The Si<sub>As</sub> defect (site 2 of 5) in Al<sub>3</sub>As<sub>5</sub>Ga<sub>3</sub>P (P1) (1 in every 10 substituted) was studied in DFT-HSE06 (remark: doubtful: it includes the strain energy of another functional's geometry), where its substitution energy E<sub>sub</sub> equals 2.43 eV.

Cd substituting for Ga (site 3 of 4) in Ga6PSb5 (Pmm2) (1 in 24) was studied in r2SCAN+SOC (remark: doubtful: it includes the strain energy of another functional's geometry), where its substitution energy E<sub>sub</sub> equals 0.62 eV.

Te substituting for Sb in chalcopyrite ZnGeSb2 (I-42d) (1 in 16) was studied in DFT-r2SCAN, where its substitution energy E<sub>sub</sub> equals 0.27 eV.

Within DFT-r2SCAN, Ga substituting for In (site 3 of 4) in In4Al4P7As (Pm) (1 in 8) is found to have a substitution energy E<sub>sub</sub> of -0.27 eV.

Within r2SCAN+D3(BJ), rhenium incorporated on the tin sublattice in stannite-type CZTSe (1 in 5) is found to have a substitution energy E<sub>sub</sub> of 2.28 eV.

Within DFT-r2SCAN, Sb substituting for Ge (site 2 of 2) in Ge2Bi2Te5 (R3m) (1 in 8) (remark: doubtful: it includes the strain energy of another functional's geometry) is found to have a substitution energy E<sub>sub</sub> of 0.42 eV.

As substituting for Ge in TiRuGe (Pnma) (1 in 8) was studied in optB88-vdW (remark: doubtful: it includes the strain energy of another functional's geometry), where its substitution energy E<sub>sub</sub> equals -0.46 eV.

Al substituting for Ga (site 1 of 3) in La2Au3ZnGa4 (P-4m2) (1 in 16) was studied in DFT-HSE06, where its substitution energy E<sub>sub</sub> equals -0.24 eV.